DFT results

compound & space group & theory & remark & energy of formation [eV/atom] \\
\hline
Mg₂Cd₂AsSe₂I & P1 & DFT (PBEsol) & - & -0.7 \\
Li₂HgSiSe₄ & Pmn2₁ & PET-MAD-S 1.6 (machine-learned potential) & - & -0.8 \\
HfTaIr₆ & Fm3̄m & AM05 & doubtful: it includes the strain energy of another functional's geometry & -0.7 \\
V₆Pd₃NiAg₂ & C2/m & optB86b-vdW & doubtful: it includes the strain energy of another functional's geometry & 0.0 \\
NiAgIn₂ & Imm2 & PET-OMat-S (machine-learned potential) & - & 0.0 \\
Ag4Au4Sn & Imm2 & HSE06 hybrid DFT & - & -0.1 \\
Ge₂SbTe₂Se & Pm & HSE06 hybrid DFT & doubtful: it includes the strain energy of another functional's geometry & 0.0 \\
ZnSiSb₂ & I4̄2d & HSE06 hybrid DFT & doubtful: it includes the strain energy of another functional's geometry & 0.0 \\